G0W0 with spin-orbit coupling predicts that Cs3CdTe3 (P-1) has a calculated bandgap of 2.51 eV.
a fit to the RPA's screening (on r2SCAN's bands) predicts that InVO4 (I41/amd) has an inverse screening length of 1.41 Å⁻¹.
DFT-r2SCAN predicts that BaY4O6 (Cmcm) has a total magnetic moment per atom of 0.00 Bohr magnetons per atom.
DFT-r2SCAN gives HfCoGa5 (P4/mmm) an average vacancy-set energy of 0.15 eV.
DFT-PBEsol predicts that the Bi11CrF36(11-1) surface (C2) (remark: perhaps lowered by a distortion) has a γ_surf of 0.36 J/m2.
DFT-r2SCAN predicts that the V5GaC2(121) surface (Immm) has a WF of 4.20 eV.
r2SCAN+rVV10 predicts that AgZnInSe3 (Cm) has a calculated density of 5.64 g/cm³, a formation energy with respect to competing phases of 18 meV per atom and an energy of cohesion of 3.19 eV per atom.
the study of doping limits (r2SCAN+rVV10, against HSE06's band edges) gives YAgTe2 (P-421m) an n-type pinning energy below the CBM of 0.572 eV and a p-type doping limit relative to the valence band maximum of -0.11 eV.
DFT-r2SCAN gives GaOsO4 (I41md) an elastic shear modulus of 98 GPa and a modulus of elasticity of 260 GPa.
DFT-PBEsol predicts that the (131) surface of Sc6AsSe5 (C2/m) has a γ_surf of 0.56 J/m2.
r2SCANh gives CaGeO3 perovskite (Pnma) a calculated bandgap of 3.82 eV.
DFT-r2SCAN predicts that NiAs-type BaO has a calculated density of 6.20 g/cm³, a formation energy with respect to competing phases of 15 meV per atom and an energy of cohesion of 5.18 eV per atom. Experimentally, BaO (Fm-3m) has a cohesive energy of 233.3 kcal/mol (experimental atomization energy per formula unit). Experimentally, BaO (halite, Fm-3m) has a density of 6.09 g/cm³ (calculated from molar volume).
DFT-r2SCAN gives LiSc8In23 (P4/mmm) a calculated density of 6.98 g/cm³, a formation energy with respect to competing phases of -4 meV per atom, an energy of cohesion of 3.20 eV per atom and a density of states at the Fermi level of 0.42 per eV per atom.
DFT-r2SCAN gives the Am2CoAl4Ge2(001) surface (I4/mmm) a γ_surf of 0.60 J/m2.
DFT-HSE06 gives Cd3V2O8 (Cmce) a calculated direct gap Eg^dir of 4.43 eV.
DFT-r2SCAN gives La4B2N5 (C2/m) a cell volume per atom of 15.0 A^3/atom.
G₀W₀@HSE06 with spin-orbit coupling gives Zn8MoP8Se7S16 (Cm) (start: HSE06) a calculated bandgap of 1.44 eV.
RPBE gives the Tb4Co2C3(001) surface (P2/m) a RPBE ΔE_ads(*H) of -0.73 eV.
DFT-HSE06 predicts that SiB3 (Imma) has a cell volume per atom of 10.1 A^3/atom.
DFT-r2SCAN predicts that Sc5BSe4 (I4/m) has an elastic shear modulus of 58 GPa and a modulus of elasticity of 141 GPa.
r2SCAN+rVV10 predicts that PdHfF6 (R-3) has a largest site-resolved magnetic moment of 1.46 μB, a net magnetization of 0.00 T and an energy by which FM order is favored over the best competing order of -5 meV per magnetic atom.
DFT-r2SCAN gives TmTaGe (P4/nmm) a calculated density of 11.48 g/cm³, a formation energy with respect to competing phases of -7 meV per atom and a density of states at the Fermi level of 0.35 per eV per atom.
DFT-r2SCAN predicts that the NbPtSi(210) surface (Pnma) has a r2SCAN E_ads(H2O, molecular) of -1.08 eV.
DFT-r2SCAN gives Zr2PdAl2 (P4/mbm) a calculated density of 6.17 g/cm³, a formation energy with respect to competing phases of 43 meV per atom, an energy of cohesion of 5.20 eV per atom and a density of states at the Fermi level of 0.33 per eV per atom.